Computed values

compound & symmetry & system & functional & density [g/cc] & cohesive energy [eV/atom] & DOS at EF [per eV per atom] \\
\hline
Y3Cu2Ga & P2_1/m & no spin & DFT-r2SCAN & 5.77 & 4.21 & 0.606 \\